Computed values

Crystal, Space group, Case, Theory, Remark, Result
AlIr2Ti, "I4/mmm, no. 139", -, LDA, -, density of states within about 0.2 eV of the Fermi energy 0.246 states/eV per atom; average electron speed at the Fermi level 6.980 10⁵ m/s; arithmetic mean of the Voigt and Reuss shear moduli 133.2 GPa; aggregate Young's modulus Y (VRH) 343.0 GPa; elastic tensor component C11 411.6 GPa; elastic tensor component C12 209.7 GPa
Pd5Pt, P4/mmm, -, HSE06, -, density of states within about 0.2 eV of the Fermi energy 1.177 states/eV per atom; arithmetic mean of the Voigt and Reuss shear moduli 42.94 GPa; aggregate Young's modulus Y (VRH) 119.8 GPa; elastic tensor component C11 244.5 GPa; elastic tensor component C12 146.2 GPa; elastic tensor component C13 177.1 GPa
Si2CGe, "P3m1, no. 156", +2.4% (0001) biaxial strain, GFN1-xTB (tight binding), -, density of states within about 0.2 eV of the Fermi energy 0.058 states/eV per atom; strain energy 12.46 meV atom⁻¹; average in-plane stress (tensile positive) 4.858 GPa
Pt2KP2, "I4/mmm, no. 139", -, PBEsol, -, "density of states within about 0.2 eV of the Fermi energy 0.433 states/eV per atom; Drude plasma energy ħω_p averaged over directions 5.300 eV; ħω_p,ab 6.442 eV; intraband plasma energy for polarisation parallel to the c axis 1.135 eV; ρ × λ (directional average) 12.76 10⁻¹⁶ Ω m²; basal-plane ρλ 8.634 10⁻¹⁶ Ω m²"
Zn2TiSb, "I-4m2, no. 119", -, PBEsol, -, density of states within about 0.2 eV of the Fermi energy 0.492 states/eV per atom; average electron speed at the Fermi level 3.893 10⁵ m/s; arithmetic mean of the Voigt and Reuss shear moduli 64.96 GPa; aggregate Young's modulus Y (VRH) 161.4 GPa; elastic tensor component C11 170.2 GPa; elastic tensor component C12 89.85 GPa
Ga5IrSc, "P4/mmm, no. 123", -, LDA, -, density of states within about 0.2 eV of the Fermi energy 0.316 states/eV per atom
In2Cu6N, "Fm-3m, no. 225", -, r2SCAN, doubtful, density of states within about 0.2 eV of the Fermi energy 0.458 states/eV per atom
Cu4PdY, "R3m, no. 160", -, PBEsol, "doubtful: the average over energy may be far from the value at the Fermi level itself, and can even change the other way", density of states within about 0.2 eV of the Fermi energy 0.534 states/eV per atom